DFT results

At the PBEsol+DMFT level, Sr2Ni2S5O in Amm2, orthorhombic shows a long-time d-shell moment in the paramagnet (maximum over sites) of 0.150 μ_B, a maximum short-time (τ = 0) d-shell moment of 1.066 μ_B and a quasiparticle mass enhancement of 1.183.